First-principles data

the CsCl-type RhAl(110) / 7 atomic planes of N-terminated rock-salt TaN(111) / CsCl-type RhAl(110) junction, listed from the bottom up, matched at 8:12:8 surface cells, strained by up to 2.9%, each crystal's close-packed rows turned from the last one's by 7° then 7°; r2SCAN (remark: an idealized interface; a layer is distorted or partly rebuilt); d_interlayer (TaN/top RhAl) 1.94 Å; smallest nitrogen-aluminum distance between the TaN and the upper RhAl 1.94 Å; smallest nitrogen-rhodium distance between the TaN and the upper RhAl 2.17 Å; smallest tantalum-aluminum distance between the TaN and the upper RhAl 3.07 Å; smallest tantalum-rhodium distance between the TaN and the upper RhAl 2.76 Å
organosilicate glass (SiCOH) with two methyl groups to three Si (modelled as Si27C18O45H54), reaction Si-O + H2S → Si-SH + H-O of one molecule with one Si-O bond, at one 1.64 Å bond picked for a low product, with the attacked Si bonded to 3 O and 1 C, and the leaving O to 2 Si at an angle of 134° to the bond; PBE0-D3(BJ) on r²SCAN+rVV10 geometries (remark: not checked against measurements; the glass is a bond-switching model; includes a lasting rearrangement of the glass); pre-reactive complex energy relative to the separated reactants (free molecule and empty glass) -0.16 eV